DFT results

With HSE06, we obtain for N-vacancy defect near the interface between Si$_4$O$_5$N$_2$ and Si(001) (3.0 Å into the amorphous Si4O5N2 from interface 2, at a site bonded to 3 Si) (remark: one site in one model; the defect moves or rebonds away from this site; its rebonding leaves an atom further out short of a bond; this method missed its lab check) an ε$_{vert}$(0→-1) − E$_V$(Si) of 1.00 eV, a structural relaxation energy after vertical charging, q = 0 to q = -1 of 0.40 eV and an offset ΔQ of the potential energy minima in the configuration coordinate diagram, 0/-1 of 2.5 amu^½ Å.